[r2SCAN] orthorhombic Zr2AuN in No. 63: principal EFG component Vzz at the Au site = 26.5 ×10²¹ V/m², electric field gradient asymmetry η at the gold nucleus = 0.03, size of the Au NMR quadrupolar coupling CQ = 351 MHz, highest nuclear quadrupole resonance frequency of gold = 176 MHz
[r2SCAN] orthorhombic ScTi2Al in No. 63: T_ord (mean field) = 469 K
[r²SCAN + spin-orbit coupling] monoclinic Cu2Te2Se5 in No. 12 (remark: The undoped crystal's own electrons and holes change the coefficient by 10 μV/K or more up to 10²¹ per cm³ at 300 K, up to 10²¹ at 600 K and up to 10²¹ at 900 K, and the second set's often at heavier doping and lower temperature too. Those values hang on the overlap, and on giving electrons and holes the same relaxation time. r2SCAN can close a real gap): S_undoped(600 K) = 13 uV/K
[r²SCAN shifted to the HSE06 gap] monoclinic MgV3O9 in No. 15: optical absorption coefficient for vertical transitions at a wavelength of 589 nm = 13 per μm
[HSE06] monoclinic Ba2CaUO6 in No. 12, V_O, crystallographic position 8j, x/a = 0.04, y/b = 0.26, z/c = 0.31 (remark: further charges may be stable): (+2/+1) defect level above the top of the valence band = 2.32 eV, (+2/+1) defect level below the bottom of the conduction band = 1.79 eV, (+1/0) defect level above the top of the valence band = 3.09 eV, (+1/0) defect level below the bottom of the conduction band = 1.03 eV
[r²SCAN+rVV10] MgBi in C2/m: visible light transmission (VLT) through a 10 nm film = 37 %
[r2SCAN] monoclinic BaSr4Au2 in No. 11: Fermi-level DOS including spin-orbit effects = 0.71 per eV per atom
[r2SCAN] Tb2Au2Sn in P4/mbm, 197Au Mössbauer spectrum: quadrupolar splitting for Au = -1.47 mm/s, principal EFG component Vzz at the Au site = -12.9 ×10²¹ V/m², electric field gradient asymmetry η at the gold nucleus = 0.68
[r²SCAN+rVV10 with HSE06 band edges] orthorhombic CsNb4Br11 in No. 51, O_Br, crystallographic position 4j, x/a = 0.09, y/b = 0.5, z/c = 0.22: zero-phonon transition energy for hole capture by the q = -1 defect = 0.75 eV
[r²SCAN+rVV10] monoclinic C7H19Cl2IrOP2 in No. 7, 193Ir Mössbauer spectroscopy: quadrupolar splitting for Ir = -4.07 mm/s, principal EFG component Vzz at the Ir site = -25.8 ×10²¹ V/m², electric field gradient asymmetry η at the iridium nucleus = 0.35
[r²SCAN + spin-orbit coupling] monoclinic FePt in No. 12: m_orb(Fe) for M ∥ [−0.46 0 1] = 0.078 μ_B, m_orb(Pt) for M ∥ [−0.46 0 1] = 0.074 μ_B, orbital magnetic moment of iron with spins along the b axis = 0.059 μ_B, orbital magnetic moment of platinum with spins along the b axis = 0.092 μ_B
[r2SCAN] tetragonal Sr3Mn2O6 in No. 139: Néel temperature = 122 K, highest magnon speed = 12 km/s, magnon velocity (minimum) = 0.57 km/s